PtPdTe₂Se₂(0 1 0) surface in P2₁/c, 6.5 Å film
functional: PBEsol
remark: doubtful: this method may have relaxed the cell to another structure than the given one
electron affinity χ: 4.90 eV

MoSSe in R3m, isolated sheet, 2 layers
functional: LDA
remark: doubtful
electron affinity χ: 3.88 eV

In₅P₃Sb₂(1 0 0) surface in C2, 19.4 Å film
functional: HISS+SOC
electron affinity χ: 3.31 eV

PoHgSe₂ in C2/m, isolated sheet, 4 layers
functional: r2SCAN+D3(BJ)
electron affinity χ: 4.43 eV

AgMnO₂(1 0 0) surface in C2/m, 10.7 Å film
functional: HSE06
remark: not the ground state
electron affinity χ: 3.71 eV

KGaH2 in Cmcm, (001) surface, 4.5 Å film
functional: HISS
electron affinity χ: 1.55 eV

Si3C2Ge in Pmn21, (100) surface, 9.3 Å film
functional: HSE06
remark: doubtful: this k-mesh is coarse for a metal
electron affinity χ: 4.59 eV

RbHg2InTe4 in I222, (010) surface, 8.8 Å film
functional: PBEsol
electron affinity χ: 3.65 eV

Hg2ZnSTe2 in I-4m2, (100) surface, 6.5 Å film
functional: mBEEF
electron affinity χ: 4.43 eV

Ce2N2Se in P-3m1, (10-11) surface, 15.1 Å film
functional: HSE12s
electron affinity χ: 1.41 eV

SiC in R3m, isolated sheet, 3 layers
functional: TASK
remark: doubtful
electron affinity χ: 2.12 eV
experiment: SiC (4H, P63mc): electron affinity = 3.17 eV

NaTaN2 in I-42d, (110) surface, 11.3 Å film
functional: PBEsol
electron affinity χ: 2.87 eV